Simulation summary

Mg5Pd3Ag (space group P63/mcm); r²SCAN; volume-normalized absorption cross section of a small nanosphere in water (400–700 nm): 29 μm²/μm³; volume-normalized absorption cross section of a small nanosphere in water (700–1350 nm): 1.9 μm²/μm³
Zr2Ti3Ru (space group R-3m); r²SCAN; volume-normalized absorption cross section of a small nanosphere in water (400–700 nm): 11 μm²/μm³; volume-normalized absorption cross section of a small nanosphere in water (700–1350 nm): 4.6 μm²/μm³
tetragonal Al3PdBa (space group I4mm); r²SCAN; volume-normalized absorption cross section of a small nanosphere in water (400–700 nm): 22 μm²/μm³; volume-normalized absorption cross section of a small nanosphere in water (700–1350 nm): 4.4 μm²/μm³
orthorhombic PdCaSr2 (space group Cmcm); r²SCAN; volume-normalized absorption cross section of a small nanosphere in water (400–700 nm): 50 μm²/μm³; volume-normalized absorption cross section of a small nanosphere in water (700–1350 nm): 6.9 μm²/μm³
orthorhombic MoW2Nb3 (space group Cmmm); r²SCAN; volume-normalized absorption cross section of a small nanosphere in water (400–700 nm): 12 μm²/μm³; volume-normalized absorption cross section of a small nanosphere in water (700–1350 nm): 3.9 μm²/μm³
orthorhombic EuLiGe2 (space group Pnma); r²SCAN; volume-normalized absorption cross section of a small nanosphere in water (400–700 nm): 12 μm²/μm³; volume-normalized absorption cross section of a small nanosphere in water (700–1350 nm): 6.9 μm²/μm³
tetragonal Ir2FeMo (space group I4/mmm); r²SCAN; volume-normalized absorption cross section of a small nanosphere in water (400–700 nm): 7.1 μm²/μm³; volume-normalized absorption cross section of a small nanosphere in water (700–1350 nm): 3.7 μm²/μm³
orthorhombic Sc4CS2 (space group Cmmm); r²SCAN; volume-normalized absorption cross section of a small nanosphere in water (400–700 nm): 20 μm²/μm³; volume-normalized absorption cross section of a small nanosphere in water (700–1350 nm): 12 μm²/μm³
monoclinic RhAuTe4 (space group P2/m); r²SCAN+rVV10; volume-normalized absorption cross section of a small nanosphere in water (400–700 nm): 13 μm²/μm³; volume-normalized absorption cross section of a small nanosphere in water (700–1350 nm): 3.1 μm²/μm³
rhombohedral ZnAg2CuY4 (space group R-3m); r²SCAN; volume-normalized absorption cross section of a small nanosphere in water (400–700 nm): 27 μm²/μm³; volume-normalized absorption cross section of a small nanosphere in water (700–1350 nm): 8.5 μm²/μm³
YAu3Zn9 (space group C2/m); r²SCAN; volume-normalized absorption cross section of a small nanosphere in water (400–700 nm): 19 μm²/μm³; volume-normalized absorption cross section of a small nanosphere in water (700–1350 nm): 2.8 μm²/μm³
rhombohedral Mg2B (space group R-3m); r²SCAN; volume-normalized absorption cross section of a small nanosphere in water (400–700 nm): 10 μm²/μm³; volume-normalized absorption cross section of a small nanosphere in water (700–1350 nm): 2.6 μm²/μm³
orthorhombic nickel monoboride (NiB) (space group P212121); r²SCAN; volume-normalized absorption cross section of a small nanosphere in water (400–700 nm): 18 μm²/μm³; volume-normalized absorption cross section of a small nanosphere in water (700–1350 nm): 5.6 μm²/μm³
cubic Ni6Sc12Te (space group Im-3); r²SCAN; volume-normalized absorption cross section of a small nanosphere in water (400–700 nm): 16 μm²/μm³; volume-normalized absorption cross section of a small nanosphere in water (700–1350 nm): 5.7 μm²/μm³
monoclinic ZnCu2La8 (space group C2/m); r²SCAN; volume-normalized absorption cross section of a small nanosphere in water (400–700 nm): 17 μm²/μm³; volume-normalized absorption cross section of a small nanosphere in water (700–1350 nm): 3.7 μm²/μm³
tetragonal Pd5ZrSb (space group P4/mmm); r²SCAN; volume-normalized absorption cross section of a small nanosphere in water (400–700 nm): 12 μm²/μm³; volume-normalized absorption cross section of a small nanosphere in water (700–1350 nm): 3.2 μm²/μm³